First-principles data

We ran AM05 on Sr1 Te3 in P-421m, no. 113 (remark: doubtful: this method may have relaxed the cell to another structure than the given one) and found that its elastic stiffness constant C13 is 11.85 GPa, its elastic stiffness constant C33 is 77.18 GPa and its elastic stiffness constant C44 is 26.17 GPa.

We ran PBEsol+DMFT on O2 V1 in I41/amd, no. 141 and found that its highest long-lived on-site d-electron moment in the paramagnetic (PM) phase is 0.798 Bohr magnetons, its max. instantaneous d moment is 1.579 Bohr magnetons and its quasiparticle mass renormalization is 2.358.

When Pb2 S3 Sn1 in Pmmn, no. 59 is calculated with r²SCAN, the volume is 26.4 Å³/atom.

When YLuZn2P2O2 in P2/m is calculated with MACE-MPA-0+D3(BJ) (machine-learned potential), the volume is 16.0 Å³/atom.

When Nb1 Rb3 Se1 Te3 in R3m, no. 160 is calculated with LDA, the volume is 37.2 Å³/atom.

When Nb2 Ta1 Ti1 W4 in C2/m, no. 12 is calculated with GGA-PBEsol, the heat of formation is -0.04 eV/atom.

We ran SevenNet-l3i5 (machine-learned potential) on Al2 Ba1 O8 Sn2 in P-3, no. 147 and found that its G_Hill is 23.47 GPa, its Young's modulus E in the Hill approximation is 63.03 GPa, its elastic stiffness constant C11 is 109.2 GPa, its elastic stiffness constant C12 is 58.78 GPa, its elastic stiffness constant C13 is 42.04 GPa and its elastic stiffness constant C33 is 100.7 GPa.

We ran HSE06+D3(BJ) on Bi2TeSeS in C2/m and found that its calculated energy band gap is 0.65 eV.

When Fe1 Ni4 Pd4 in C2/m, no. 12 ((100) in-plane biaxial strain of -1%) is calculated with r²SCAN, the volume is 12.7 Å³/atom.

We ran RPA@r2SCAN on Hg1 Pb1 Se2 in P-3m1, no. 164 and found that its ΔE relative to P3m1 is 64.33 meV per atom.

When Ga3 Se2 Te2 in C2/m, no. 12 is calculated with r²SCAN, the compression modulus is 45 GPa.

When Cu2 K2 Se4 Ti1 in C222, no. 21 is calculated with HSE, the calculated lowest direct band-gap energy E_dir is 2.451 eV and the median photon energy of the optical transitions is 6.117 eV.